## diamond cubic Si, Al on a lattice site, 1.85% Al-doped
HSE06 hybrid DFT results
calculated largest spacing between adjacent energy levels near the Fermi level: 0.876 eV
calculated energy of the lowest unoccupied state relative to the highest occupied state: 0.000 eV
net spin magnetisation per cell: 1 μ_B
largest atomic spin magnetic moment: 0.028 μ_B
lab value: undoped Si (Fd-3m): band gap = 1.11 eV (300 K)

## In2PAs (R3m), Pb substituting for In (next to 1 As and 3 P), 1 in 14
DFT (PBE) results
remark: doubtful
net spin magnetisation per cell: 0.239 μ_B
largest atomic spin magnetic moment: 0.021 μ_B

## Ba2SrTi3O9 (P3m1), Fe substituting for Ti (site 3 of 3), 1 in 6
DFT (PBE) results
ΔE_sub: 6.56 eV

## WMoAs₂I₂, two-dimensional (2D) nanosheet
MACE-MPA-0 (machine-learned potential) results
formation energy: 0.10 eV/atom

## Si₇C (#215)
GFN1-xTB (tight binding) results
electronic density of states near the Fermi level (within about 0.4 eV): 0.214 states/eV per atom
mixing energy relative to C and Si in the Fd-3m structure: 172.7 meV atom⁻¹

## Li₂TaNbO₆ (#146), neutral vacancy on the Nb sublattice, supercell size: 40 atoms, reference: pure elements
DFT (PBEsol) results
defect formation energy: 17.89 eV

## ordered Si₀.₅Ge₀.₂₅Sn₀.₂₅ (#160), (11-20) facet, H-passivated thin film, t = 6.2 Å
DFT (PBE) results
nucleus-to-nucleus film thickness excluding hydrogen atoms: 4.338 Å
d_min (non-H atoms only): 2.377 Å

## TiMoS2Se2 (P3m1)
r²SCAN+rVV10 results
a-axis lattice constant: 3.319 Å
c: 12.59 Å

## TiTaC (Imma), Sc substituting for Ti, 1 in 8
DFT (PBEsol) results
ΔE_sub: 0.44 eV

## CsCl-type MgRh (#221)
DFT (PBE) results
formation energy: -0.44 eV/atom

## MgAl₂TiO₆ (#164), Mg-site Cu, on 1 of 4 sublattice sites
DFT (PBEsol) results
a-axis lattice constant: 3.000 Å
c: 13.70 Å
mean dopant–neighbour distance over the 6 closest atoms: 2.051 Å
change in cell volume per atom: -2.045 %

## Ta6Mo (C2/m), (001) surface, 21.7 Å film
r2SCAN meta-GGA results
workfunction: 3.77 eV

## Zr₃SnSi₄S₂O₁₄ (#6)
DFT (PBE) results
formation energy: -2.52 eV/atom

## 3R-MoS₂, two-dimensional (2D) nanosheet, 1L
PBE+D3(BJ) results
calculated band gap Eg: 1.77 eV

## Ti₄Ni₄Ge₂PtSi (#6)
DFT (PBEsol) results
mean atomic volume: 13.7 Å3/atom

## Pt₃S₂Se₄ (#12)
rev-vdW-DF2 results
a-axis lattice constant: 12.01 Å
b lattice parameter: 3.708 Å
c: 8.178 Å
ρ_calc: 8.855 g/cc
⟨dNN⟩: 2.463 Å
β angle of the conventional unit cell: 96.10 deg

## beta-Si₃N₄, (0001) facet, film thickness 5.8 Å
revPBE+D3 results
VBM depth below vacuum: 6.01 eV

## zinc-blende MgO, (110) facet, film thickness 11.4 Å
MS2 results
remark: doubtful: it includes the strain energy of another functional's geometry
specific surface energy: 1.49 J m⁻²
lab value: MgO (Fm-3m): mean surface energy = 1 J/m² (298 K)

## W₂MoN₃ (#189), (10-10) facet, film thickness 12.9 Å
DFT (PBE) results
specific surface energy: 1.94 J m⁻²

## Cs₂Au₂Br₃Cl₃ (#42), (110) facet, film thickness 12.0 Å
vdW-DF2 results
remark: doubtful: it includes the strain energy of another functional's geometry
specific surface energy: 0.21 J m⁻²

## ordered CoGe₀.₂₅Si₀.₇₅ (#146), neutral vacancy on the Co sublattice (next to 6 Co, 1 Ge and 6 Si), 32 atoms/cell
DFT-LDA results
mean outward NN displacement Δr around the defect: -0.029 Å
maximum atomic displacement in the host lattice: 0.107 Å

## Hf4NbC5 (I4/mmm)
PET-OMat-S (machine-learned potential) results
remark: without LO-TO splitting
highest phonon wavenumber at q = 0 (without LO–TO splitting): 626 1/cm

## InGa₂Al₂As₅ (#160)
HSE06+D3(BJ) results
calculated band gap Eg: 0.96 eV

## Ga₅AlN₆ (#156), N-site O (site 6 of 6), on 1 of 18 sublattice sites
DFT (PBE) results
a-axis lattice constant: 3.215 Å
c: 15.73 Å
mean dopant–neighbour distance over the 4 closest atoms: 2.049 Å
change in cell volume per atom: 1.403 %

## AlSc2N3 (Immm), C substituting for N (site 2 of 2), 6.67% C
AM05 results
remark: doubtful
net spin magnetisation per cell: 0.000 μ_B
largest atomic spin magnetic moment: 0.000 μ_B

## cubic BAs (#216)
HSE03 results
calculated minimum direct energy gap: 3.930 eV
lab value: smallest direct gap = 4.12 eV (298 K, ellipsometry)

## WMo₃S₅Se₃ (#6)
rev-vdW-DF2 results
calculated largest spacing between adjacent energy levels near the Fermi level: 0.799 eV
calculated energy of the lowest unoccupied state relative to the highest occupied state: 0.799 eV

## ScIn3AlGaN6 (Cm)
DFT (PBEsol) results
average nearest-neighbor distance around Al (CN = 4): 1.951 Å
average nearest-neighbor distance around Ga (CN = 4): 1.999 Å

## hcp Mg (#194), (0001) facet, film thickness 12.8 Å
DFT (PBE) results
remark: doubtful: it includes the strain energy of another functional's geometry
specific surface energy: 0.51 J m⁻²
lab value: Mg (P63/mmc): mean surface energy = 0.79 J/m²

## YAlO₃ (#167), (11-20) facet, film thickness 10.5 Å
PET-OMat-S (machine-learned potential) results
specific surface energy: 1.21 J m⁻²

## NbMo2S3Se3 (Cm)
DFT-LDA results
electronic density of states near the Fermi level (within about 0.2 eV): 0.365 states/eV per atom

## zinc-blende GaP (F-43m), (110) surface, 7.8 Å film
WC results
calculated band gap Eg: 1.29 eV
lab value: bulk GaP (zinc blende, F-43m): band gap = 2.26 eV (indirect)